First-principles data

Within scalar-relativistic r²SCAN, an isolated pair of neutral H and Cd atoms (lowest electronic state found) is found to have an energy gap between the two lowest electronic configurations found at 0.05 Å of 0.10 eV, an energy gap between the two lowest electronic configurations found at 0.07 Å of 0.11 eV, an energy gap between the two lowest electronic configurations found at 0.1 Å of 0.16 eV, an energy gap between the two lowest electronic configurations found at 0.125 Å of 0.19 eV, an energy gap between the two lowest electronic configurations found at 0.15 Å of 0.20 eV and an energy gap between the two lowest electronic configurations found at 0.2 Å of 0.21 eV.
Within scalar-relativistic r²SCAN, an isolated neutral Na–Rh atom pair (lowest electronic state found) is found to have an energy gap between the two lowest electronic configurations found at 2.2 Å of 0.22 eV and an energy gap between the two lowest electronic configurations found at 2.4 Å of 0.17 eV.
Within scalar-relativistic r²SCAN, an isolated neutral Al–P atom pair (lowest electronic state found) is found to have an energy gap between the two lowest electronic configurations found at 1.8 Å of 0.06 eV and an energy gap between the two lowest electronic configurations found at 2 Å of 0.56 eV.
an isolated neutral Be–Ba atom pair (lowest electronic state found) was studied in scalar-relativistic r²SCAN, where its energy gap between the two lowest electronic configurations found at 0.2 Å equals 0.15 eV, its energy gap between the two lowest electronic configurations found at 0.25 Å equals 0.55 eV, its energy gap between the two lowest electronic configurations found at 0.3 Å equals 0.28 eV, its energy gap between the two lowest electronic configurations found at 0.4 Å equals 0.06 eV, its energy gap between the two lowest electronic configurations found at 0.45 Å equals 0.43 eV and its energy gap between the two lowest electronic configurations found at 0.5 Å equals 0.03 eV.
an isolated neutral K–Lu atom pair (lowest electronic state found) was studied in scalar-relativistic r²SCAN, where its energy gap between the two lowest electronic configurations found at 1.3 Å equals 0.29 eV, its energy gap between the two lowest electronic configurations found at 1.4 Å equals 0.01 eV, its energy gap between the two lowest electronic configurations found at 1.5 Å equals 0.02 eV, its energy gap between the two lowest electronic configurations found at 1.6 Å equals 0.03 eV, its energy gap between the two lowest electronic configurations found at 1.8 Å equals 0.09 eV and its energy gap between the two lowest electronic configurations found at 2 Å equals 0.33 eV.
an isolated neutral N–Re atom pair (lowest electronic state found) was studied in scalar-relativistic r²SCAN, where its energy gap between the two lowest electronic configurations found at 0.2 Å equals 0.41 eV, its energy gap between the two lowest electronic configurations found at 0.25 Å equals 0.40 eV, its energy gap between the two lowest electronic configurations found at 0.3 Å equals 0.65 eV, its energy gap between the two lowest electronic configurations found at 0.7 Å equals 0.94 eV, its energy gap between the two lowest electronic configurations found at 0.8 Å equals 0.20 eV and its energy gap between the two lowest electronic configurations found at 0.9 Å equals 0.22 eV.
an isolated neutral Si–Y atom pair (lowest electronic state found) was studied in scalar-relativistic r²SCAN, where its energy gap between the two lowest electronic configurations found at 1.2 Å equals 0.15 eV, its energy gap between the two lowest electronic configurations found at 1.3 Å equals 0.31 eV, its energy gap between the two lowest electronic configurations found at 1.4 Å equals 0.64 eV, its energy gap between the two lowest electronic configurations found at 1.5 Å equals 0.88 eV, its energy gap between the two lowest electronic configurations found at 2 Å equals 0.68 eV and its energy gap between the two lowest electronic configurations found at 2.2 Å equals 0.20 eV.
an isolated neutral Rb–Pd atom pair (lowest electronic state found) was studied in scalar-relativistic r²SCAN, where its energy gap between the two lowest electronic configurations found at 0.3 Å equals 0.42 eV, its energy gap between the two lowest electronic configurations found at 0.35 Å equals 0.86 eV, its energy gap between the two lowest electronic configurations found at 0.4 Å equals 0.55 eV, its energy gap between the two lowest electronic configurations found at 0.5 Å equals 0.12 eV and its energy gap between the two lowest electronic configurations found at 0.7 Å equals 0.87 eV.
an isolated pair of neutral Ti and Ni atoms (lowest electronic state found) was studied in scalar-relativistic r²SCAN, where its energy gap between the two lowest electronic configurations found at 1.5 Å equals 0.18 eV and its energy gap between the two lowest electronic configurations found at 1.6 Å equals 0.23 eV.
Within scalar-relativistic r²SCAN, an isolated neutral Mg–Rh atom pair (lowest electronic state found) is found to have an energy gap between the two lowest electronic configurations found at 0.6 Å of 0.03 eV, an energy gap between the two lowest electronic configurations found at 0.8 Å of 0.68 eV, an energy gap between the two lowest electronic configurations found at 0.9 Å of 0.08 eV, an energy gap between the two lowest electronic configurations found at 1 Å of 0.58 eV, an energy gap between the two lowest electronic configurations found at 1.5 Å of 0.26 eV and an energy gap between the two lowest electronic configurations found at 1.6 Å of 0.26 eV.
an isolated pair of neutral Ru and Pb atoms (lowest electronic state found) was studied in scalar-relativistic r²SCAN, where its energy gap between the two lowest electronic configurations found at 1.3 Å equals 0.15 eV, its energy gap between the two lowest electronic configurations found at 1.4 Å equals 0.62 eV, its energy gap between the two lowest electronic configurations found at 1.5 Å equals 0.47 eV, its energy gap between the two lowest electronic configurations found at 1.6 Å equals 0.23 eV, its energy gap between the two lowest electronic configurations found at 1.8 Å equals 0.54 eV and its energy gap between the two lowest electronic configurations found at 2 Å equals 0.35 eV.
Within scalar-relativistic r²SCAN, an isolated pair of neutral Kr and Rh atoms (lowest electronic state found) is found to have an energy gap between the two lowest electronic configurations found at 1.5 Å of 0.67 eV, an energy gap between the two lowest electronic configurations found at 1.6 Å of 0.34 eV, an energy gap between the two lowest electronic configurations found at 1.8 Å of 0.19 eV, an energy gap between the two lowest electronic configurations found at 2 Å of 0.36 eV, an energy gap between the two lowest electronic configurations found at 2.2 Å of 0.33 eV and an energy gap between the two lowest electronic configurations found at 2.6 Å of 0.04 eV.
an isolated neutral Sr–Cs atom pair (lowest electronic state found) was studied in scalar-relativistic r²SCAN, where its energy gap between the two lowest electronic configurations found at 1.2 Å equals 0.06 eV, its energy gap between the two lowest electronic configurations found at 1.3 Å equals 0.17 eV, its energy gap between the two lowest electronic configurations found at 1.4 Å equals 0.74 eV, its energy gap between the two lowest electronic configurations found at 1.5 Å equals 0.19 eV, its energy gap between the two lowest electronic configurations found at 1.6 Å equals 0.31 eV and its energy gap between the two lowest electronic configurations found at 1.8 Å equals 0.18 eV.
Within scalar-relativistic r²SCAN, an isolated pair of neutral Hf and Pb atoms (lowest electronic state found) is found to have an energy gap between the two lowest electronic configurations found at 1.1 Å of 0.23 eV, an energy gap between the two lowest electronic configurations found at 1.2 Å of 0.12 eV, an energy gap between the two lowest electronic configurations found at 1.3 Å of 0.01 eV, an energy gap between the two lowest electronic configurations found at 1.4 Å of 0.21 eV, an energy gap between the two lowest electronic configurations found at 1.5 Å of 0.07 eV and an energy gap between the two lowest electronic configurations found at 1.6 Å of 0.11 eV.
an isolated neutral B–As atom pair (lowest electronic state found) was studied in scalar-relativistic r²SCAN, where its energy gap between the two lowest electronic configurations found at 0.1 Å equals 0.06 eV, its energy gap between the two lowest electronic configurations found at 1.4 Å equals 0.70 eV, its energy gap between the two lowest electronic configurations found at 1.5 Å equals 0.17 eV and its energy gap between the two lowest electronic configurations found at 1.6 Å equals 0.25 eV.
an isolated neutral Mg–As atom pair (lowest electronic state found) was studied in scalar-relativistic r²SCAN, where its energy gap between the two lowest electronic configurations found at 0.2 Å equals 0.17 eV, its energy gap between the two lowest electronic configurations found at 1.3 Å equals 0.94 eV, its energy gap between the two lowest electronic configurations found at 1.4 Å equals 0.53 eV, its energy gap between the two lowest electronic configurations found at 1.5 Å equals 0.11 eV, its energy gap between the two lowest electronic configurations found at 1.6 Å equals 0.29 eV and its energy gap between the two lowest electronic configurations found at 1.8 Å equals 0.98 eV.
an isolated neutral N–Tl atom pair (lowest electronic state found) was studied in scalar-relativistic r²SCAN, where its energy gap between the two lowest electronic configurations found at 1.5 Å equals 0.93 eV, its energy gap between the two lowest electronic configurations found at 1.6 Å equals 0.27 eV, its energy gap between the two lowest electronic configurations found at 1.8 Å equals 0.78 eV and its energy gap between the two lowest electronic configurations found at 2 Å equals 0.25 eV.
Within scalar-relativistic r²SCAN, an isolated neutral Sc–Hg atom pair (lowest electronic state found) is found to have an energy gap between the two lowest electronic configurations found at 2.8 Å of 0.07 eV.
an isolated pair of neutral Ir and Hg atoms (lowest electronic state found) was studied in scalar-relativistic r²SCAN, where its energy gap between the two lowest electronic configurations found at 0.45 Å equals 0.78 eV, its energy gap between the two lowest electronic configurations found at 0.9 Å equals 0.42 eV, its energy gap between the two lowest electronic configurations found at 1 Å equals 0.29 eV, its energy gap between the two lowest electronic configurations found at 1.1 Å equals 0.94 eV, its energy gap between the two lowest electronic configurations found at 1.2 Å equals 0.44 eV and its energy gap between the two lowest electronic configurations found at 1.3 Å equals 0.68 eV.
an isolated neutral Y–Ag atom pair (lowest electronic state found) was studied in scalar-relativistic r²SCAN, where its energy gap between the two lowest electronic configurations found at 0.7 Å equals 0.50 eV, its energy gap between the two lowest electronic configurations found at 1 Å equals 0.96 eV, its energy gap between the two lowest electronic configurations found at 1.1 Å equals 0.78 eV, its energy gap between the two lowest electronic configurations found at 1.2 Å equals 0.55 eV, its energy gap between the two lowest electronic configurations found at 1.3 Å equals 0.32 eV and its energy gap between the two lowest electronic configurations found at 1.4 Å equals 0.13 eV.
an isolated neutral Kr–Hf atom pair (lowest electronic state found) was studied in scalar-relativistic r²SCAN, where its energy gap between the two lowest electronic configurations found at 1.8 Å equals 0.05 eV, its energy gap between the two lowest electronic configurations found at 2 Å equals 0.04 eV, its energy gap between the two lowest electronic configurations found at 2.2 Å equals 0.04 eV, its energy gap between the two lowest electronic configurations found at 2.4 Å equals 0.03 eV, its energy gap between the two lowest electronic configurations found at 2.6 Å equals 0.01 eV and its energy gap between the two lowest electronic configurations found at 2.8 Å equals 0.04 eV.
an isolated pair of neutral Ne and Cd atoms (lowest electronic state found) was studied in scalar-relativistic r²SCAN, where its energy gap between the two lowest electronic configurations found at 0.2 Å equals 0.97 eV, its energy gap between the two lowest electronic configurations found at 0.25 Å equals 0.90 eV, its energy gap between the two lowest electronic configurations found at 0.3 Å equals 0.91 eV, its energy gap between the two lowest electronic configurations found at 0.4 Å equals 0.64 eV, its energy gap between the two lowest electronic configurations found at 0.45 Å equals 0.33 eV and its energy gap between the two lowest electronic configurations found at 1 Å equals 0.37 eV.
Within scalar-relativistic r²SCAN, an isolated neutral Ag–Sn atom pair (lowest electronic state found) is found to have an energy gap between the two lowest electronic configurations found at 1.2 Å of 0.54 eV, an energy gap between the two lowest electronic configurations found at 1.4 Å of 0.84 eV, an energy gap between the two lowest electronic configurations found at 1.5 Å of 0.41 eV, an energy gap between the two lowest electronic configurations found at 1.6 Å of 0.10 eV, an energy gap between the two lowest electronic configurations found at 1.8 Å of 0.29 eV and an energy gap between the two lowest electronic configurations found at 2 Å of 0.52 eV.
Within scalar-relativistic r²SCAN, an isolated neutral Sr–Ir atom pair (lowest electronic state found) is found to have an energy gap between the two lowest electronic configurations found at 0.35 Å of 0.17 eV, an energy gap between the two lowest electronic configurations found at 0.4 Å of 0.95 eV, an energy gap between the two lowest electronic configurations found at 0.45 Å of 0.59 eV, an energy gap between the two lowest electronic configurations found at 0.5 Å of 0.26 eV, an energy gap between the two lowest electronic configurations found at 0.6 Å of 0.60 eV and an energy gap between the two lowest electronic configurations found at 0.7 Å of 0.85 eV.